DFT results

Within r2SCAN on HSE06 geometries, a substitutional Zn impurity at the Si site in 4H-silicon carbide (4H polytype, charge +1, spin 3/2, on the hexagonal site of Si, about C3v symmetry, nucleus: C with 4 Si at 1.88 to 1.89 Å, 2.95 Å from the atom with the most spin, mean of 3 alike) (remark: in a test radical the isotropic part was over 25% off the all-electron value) is found to have an A_iso(¹³C) of 3.85 MHz and an axial component b of the carbon-13 hyperfine tensor (A∥ = a + 2b) of 1.72 MHz.